Calculated properties

According to rev-vdW-DF2 + harmonic transition-state theory, in-diffusion of H at Si/Ti-terminated C54-TiSi2(131) (axes a < b < c, 1.4 H atoms/nm², from its most stable site up to 2.15 Å deep to that 2.15 to 4.3 Å deep, no tunneling) (remark: not checked against measurements) has a log10 k (k in s⁻¹) at 200 °C of 10.0, a log10 k (k in s⁻¹) at 300 °C of 10.6 and a log10 k (k in s⁻¹) at 400 °C of 11.0.
At the rev-vdW-DF2//r²SCAN+rVV10 level, CoCp2 adsorbed on hydroxylated wurtzite ZnO(0001), with 5.6 bridging OH per nm² (coverage 0.92 per nm², intact) (remark: not checked against measurements; the slab has an unscreened polarization field; at best metastable, as a reacted form is lower in r2SCAN+rVV10) shows an Ead (negative values indicate attraction to the surface) of -0.57 eV.
At the rev-vdW-DF2 level, the step in which adsorbed CCHCHCHCC and adsorbed O react to give adsorbed CCCHCHCC and adsorbed OH on Rh(100) (remark: this method missed its lab check) shows an activation energy relative to the separately adsorbed reactants of 1.50 eV.
According to DD-PBE0, interstitial H in amorphous Al-Sn-Zn oxide (Al:Sn:Zn = 1:2:4) (mean over sites) (remark: a learned potential made the glass; not checked against measurements) has a smallest single-jump barrier for the proton to move to another O, charge +1 of 0.64 eV.
At the r²SCAN-D4/SMD//B3LYP-D4 with no outer waters level, the aqueous conversion of [VO(C2O4)(H2O)3] (distorted octahedral, doublet, ligand bound by 2 carboxyl O) to [VO(C2O4)(H2O)2] (square pyramidal, doublet, ligand bound by 2 carboxyl O) (balanced by liquid water; ligand, in any protonation state: oxalate) (remark: not checked against measurements) shows a ΔG° at 25 °C of 2.9 kJ mol⁻¹.
At the LAK ΔSCF on r²SCAN geometries level, an In atom (neighbours O at 2.15, 2.28, 2.29, 2.29 and 2.35 Å; H at 1.73 Å; nearest metal Ga at 3.16 Å; 1.73 Å from the defect) at interstitial H (charge -1; as H on metal; nearest metals In at 1.7 Å, Ga at 2.4 Å, Ga at 2.9 Å, In at 2.9 Å and In at 3.2 Å) in amorphous In-Ga-Zn oxide (In:Ga:Zn = 3:1:1) (remark: not checked against measurements; a learned potential made the glass; usually not the lowest form at this charge; without the cell's charged background, about 0.2 eV higher per unit of positive charge) shows an indium 3d core-level binding energy minus its mean value in the film without defects of -0.26 eV.
According to r²SCAN ΔSCF on r²SCAN+rVV10 geometries, a surface In atom (bonded to 5 O; 1.5 Å below the adsorbate-free surface's top heavy atom) beside the adsorbed product of the step O-H* + GaMe3 → O-GaMe2* + CH4 on bixbyite (Ia-3) In2O3 with a hydroxylated (111) face carrying bridging OH at an areal density of 3.4 nm⁻² (coverage 0.56 per nm²) (remark: its lab check passed, but had no case like this; its calibration, in a metal, may not carry over; the product may have lower forms) has an In 3d5/2 BE (vs. E_vac of the adsorbate-free surface, one-point calibration to experiment) of 448.75 eV.
At the LAK ΔSCF on r²SCAN geometries level, an O atom (of a hydroxyl; neighbours Zn at 1.92 Å (which has 4 O), In at 2.46 Å (4 O), In at 2.59 Å (6 O); H at 0.992 Å; 0.99 Å from the defect) at interstitial H (charge -1; as a hydroxyl; nearest metals Zn at 2.5 Å, In at 2.8 Å, In at 3.0 Å, In at 3.1 Å and Zn at 3.2 Å) in amorphous In-Ga-Zn oxide (In:Ga:Zn = 2:1:2) (remark: a learned potential made the glass; metals trap two of the electrons, and in HSE06 such forms are almost never as stable as charge +1; without the cell's charged background, about 0.2 eV higher per unit of positive charge) shows an oxygen 1s core-level binding energy minus its mean value in the film without defects of 0.48 eV.
According to binary-encounter-Bethe (BEB) theory on G0W0 levels//ωB97X-D3(BJ), gaseous AlEt2 (name: diethylaluminium) (remark: not checked against measurements) has an electron collisional ionisation rate coefficient in a Maxwellian plasma with kT_e = 2 eV of 9.2e-16 m³/s, an electron collisional ionisation rate coefficient in a Maxwellian plasma with kT_e = 3 eV of 5.4e-15 m³/s, an electron collisional ionisation rate coefficient in a Maxwellian plasma with kT_e = 5 eV of 2.9e-14 m³/s and an electron collisional ionisation rate coefficient in a Maxwellian plasma with kT_e = 10 eV of 1.3e-13 m³/s.
At the G0W0@ωB97X-D3(BJ)//ωB97X-D3(BJ) level, gaseous InCl3(thf) (name: trichloro(tetrahydrofuran)indium) (remark: not checked against measurements) shows an EB of occupied level 8 (numbered from the HOMO, degenerate levels grouped) of 14.8 eV, an EB of occupied level 9 (numbered from the HOMO, degenerate levels grouped) of 15.5 eV, an EB of occupied level 10 (numbered from the HOMO, degenerate levels grouped) of 16.2 eV, an EB of occupied level 11 (numbered from the HOMO, degenerate levels grouped) of 16.3 eV, an EB of occupied level 12 (numbered from the HOMO, degenerate levels grouped) of 18.3 eV and an EB of occupied level 13 (numbered from the HOMO, degenerate levels grouped) of 20.9 eV.
At the PBE0-D3(BJ)/SMD//B3LYP-D4 level, the aqueous reaction of two HF cleaving the Si-C bond of the SiC-or-SiCO cluster model Si(OH)2F-CH2SiH3 (3 further explicit waters, etchant at 1 mol/L, its parts already together, associative path) (remark: this method missed its lab check; B3LYP-D4 and ωB97M-V disagree, so the saddle may be misplaced) shows a Gibbs free energy of activation ΔG‡ at 25 °C for the greatest climb from the reactants or any previously reached minimum of 143.8 kJ mol⁻¹ and a log₁₀(k_TST/s⁻¹) per bond (25 °C, [preassociated etchant] = 1 M) of -12.4.
At the ωB97M-V//r²SCAN+rVV10 level, RuCp2 adsorbed on bare Si(111), with adatoms and rest atoms (2×2) (coverage 0.65 per nm², intact) (remark: the same calculation in r2SCAN+rVV10 missed its lab check; partly dissociated, with a bond stretched by over 18%) shows an Ead (negative values indicate attraction to the surface) of -2.03 eV.